baddeleyite (zirconia), Y dopant on a Zr site paired with a Nb dopant on a Zr site, charge +1, spin 1/2, about C1 symmetry, nucleus: Zr with 7 O at 2.07 to 2.19 Å, 2.19 Å from the atom with the most spin | HSE06 (remark: the isotropic part is numerically unsure by about 3 MHz; the isotropic part lacks core polarization) | isotropic ⁹¹Zr hyperfine coupling a: 10.3 MHz
zirconium silicate (I4₁/amd, tetragonal), P dopant on a Si site paired with a F dopant on an O site, charge -1, spin 1/2, about C1 symmetry, nucleus: Zr with 1 F at 2.10 Å and 7 O at 2.17 to 2.33 Å, 3.47 Å from the atom with the most spin | PBEsol on HSE06 geometries (remark: hardly checked against measurements for such a metal; this charge is never the stable one; much of the isotropic part may be the PAW potential's error; the isotropic part is numerically unsure by about 3 MHz; the orbital term is left out, and may be large; the isotropic part lacks core polarization) | isotropic ⁹¹Zr hyperfine coupling a: 28.8 MHz
HZO (Pc, monoclinic), Ga dopant on a Hf site paired with an Al dopant on a Hf site, polar orthorhombic phase, Hf and Zr in alternate (001) planes, charge -1, spin 1/2, about C1 symmetry, nucleus: Zr with 7 O at 2.02 to 2.31 Å, 2.22 Å from the atom with the most spin | DD-PBE0 on HSE06 geometries (remark: this charge is never the stable one; the isotropic part is numerically unsure by about 3 MHz; the isotropic part lacks core polarization) | isotropic ⁹¹Zr hyperfine coupling a: 6.27 MHz
sapphire (alumina), Zr dopant on an Al site paired with a Zr dopant on an Al site, charge +1, spin 1/2, about D3 symmetry, nucleus: Zr with 6 O at 2.02 to 2.16 Å, part of the defect and with the most spin, mean of 2 alike | HSE06 (remark: hardly checked against measurements for such a metal; much of the isotropic part may be the PAW potential's error; the isotropic part is numerically unsure by about 3 MHz; the orbital term is left out, and may be large; the isotropic part lacks core polarization) | isotropic ⁹¹Zr hyperfine coupling a: 28.8 MHz